Calculated properties

r2SCAN predicts that RbPrHP3O10 [P-1] has a quadrupole coupling size (H) of 0.158 MHz and a highest NQR line (H) of 0.124 MHz.
r2SCAN predicts that Sn₂GaCsF₈ [P1̄] has a quadrupole coupling size (Ga) of 13.6 MHz, a highest NQR line (Ga) of 6.93 MHz, a field gradient Vzz (Sn) of -24.6 ×10²¹ V/m² and a field gradient's asymmetry (Sn) of 0.29.
r2SCAN+rVV10 predicts that K₂H₂Po [C2/c] has a quadrupole coupling size (H) of 0.212 MHz, a highest NQR line (H) of 0.159 MHz, a field gradient Vzz (Po) of -1.91 ×10²¹ V/m² and a field gradient's asymmetry (Po) of 0.16.
r2SCAN gives WInBiO₆ [P3̄1c] a quadrupole coupling size (O) of 2.22 MHz and a highest NQR line (O) of 0.620 MHz.
r2SCAN predicts that ZrMnS₃ [P2₁/m] has a quadrupole coupling size (Zr) of 21.9 MHz and a highest NQR line (Zr) of 6.25 MHz.
r2SCAN predicts that SrCrSeO6 [C2] has a quadrupole coupling size (Cr) of 26.1 MHz, a highest NQR line (Cr) of 13.1 MHz, a field gradient Vzz (Se) of 6.81 ×10²¹ V/m² and a field gradient's asymmetry (Se) of 0.08.
r2SCAN gives GaMn₂Ge [I4mm] a quadrupole coupling size (Ge) of 47.4 MHz and a highest NQR line (Ge) of 7.90 MHz.
r2SCAN predicts that ZnPd₉Ta₂ [P4/mmm] has a quadrupole coupling size (Zn) of 2.08 MHz and a highest NQR line (Zn) of 0.624 MHz.
r2SCAN predicts that GaHf₆As₂ [P6̄2m] has a quadrupole coupling size (As) of 11.7 MHz and a highest NQR line (As) of 5.86 MHz.
r2SCAN predicts that CoPdGe4 [R-3m] has a quadrupole coupling size (Pd) of 9.23 MHz and a highest NQR line (Pd) of 2.77 MHz.
r2SCAN+rVV10 gives InSbS₃ [Pnma] a quadrupole coupling size (Sb) of 272 MHz and a highest NQR line (Sb) of 81.1 MHz.
r2SCAN predicts that Al₂GaMg [P4/mmm] has a quadrupole coupling size (Ga) of 6.69 MHz, a highest NQR line (Ga) of 3.34 MHz, a field gradient Vzz (Al) of -0.79 ×10²¹ V/m², a field gradient's asymmetry (Al) of 0.10, a quadrupole coupling size (Al) of 2.80 MHz and a highest NQR line (Al) of 0.839 MHz.
r2SCAN+rVV10 predicts that In₂ScTlCl₆ [R3̄] has a quadrupole coupling size (Cl) of 7.64 MHz and a highest NQR line (Cl) of 4.40 MHz.
r2SCAN predicts that Zn₂Ni₂Sr [Fddd] has a quadrupole coupling size (Ni) of 10.7 MHz, a highest NQR line (Ni) of 5.73 MHz, a field gradient Vzz (Zn) of 6.49 ×10²¹ V/m², a field gradient's asymmetry (Zn) of 0.72, a quadrupole coupling size (Zn) of 19.1 MHz and a highest NQR line (Zn) of 5.30 MHz.
r2SCAN+rVV10 predicts that CuLaSrSe₃ [Pnma] has a quadrupole coupling size (La) of 31.7 MHz, a highest NQR line (La) of 6.75 MHz, a field gradient Vzz (Cu) of 0.88 ×10²¹ V/m², a field gradient's asymmetry (Cu) of 0.50, a quadrupole coupling size (Cu) of 4.68 MHz and a highest NQR line (Cu) of 2.43 MHz.
r2SCAN predicts that Al₅CuPtLa [Imm2] has a quadrupole coupling size (Cu) of 3.43 MHz and a highest NQR line (Cu) of 1.72 MHz.
r2SCAN gives AlPt₆Pd₂ [P4₂/mnm] a quadrupole coupling size (Al) of 0.997 MHz and a highest NQR line (Al) of 0.299 MHz.
r2SCAN gives Ba2CaAu3Sn4 [P-4m2] a quadrupole coupling size (Ca) of 1.14 MHz and a highest NQR line (Ca) of 0.244 MHz.
r2SCAN+rVV10 predicts that UIn₂I₄Cl₂ [C2/m] has a quadrupole coupling size (I) of 156 MHz, a highest NQR line (I) of 46.5 MHz, a field gradient Vzz (Cl) of 3.29 ×10²¹ V/m², a field gradient's asymmetry (Cl) of 0.28, a quadrupole coupling size (Cl) of 6.50 MHz and a highest NQR line (Cl) of 3.29 MHz.
r2SCAN gives Ga₂ScAcO₆ [R3̄] a quadrupole coupling size (Ga) of 19.9 MHz, a highest NQR line (Ga) of 9.95 MHz, a field gradient Vzz (Ac) of -80.3 ×10²¹ V/m², a field gradient's asymmetry (Ac) of 0.00, a field gradient Vzz (O) of -3.92 ×10²¹ V/m² and a field gradient's asymmetry (O) of 0.95.
r2SCAN+rVV10 gives Ca3LaAs3 [P213] a quadrupole coupling size (As) of 44.8 MHz and a highest NQR line (As) of 24.7 MHz.
r2SCAN+rVV10 gives C₂₀H₂₂F₆S₂Sb [P1̄] a quadrupole coupling size (S) of 28.6 MHz and a highest NQR line (S) of 15.2 MHz.
r2SCAN predicts that ZnCu₂La [P6₃/mmc] has a quadrupole coupling size (Cu) of 40.3 MHz, a highest NQR line (Cu) of 20.1 MHz, a field gradient Vzz (Zn) of 8.51 ×10²¹ V/m², a field gradient's asymmetry (Zn) of 0.00, a quadrupole coupling size (Zn) of 25.1 MHz and a highest NQR line (Zn) of 7.53 MHz.
r2SCAN gives Sn₄CuSr [P2₁/m] a quadrupole coupling size (Cu) of 2.51 MHz and a highest NQR line (Cu) of 1.41 MHz.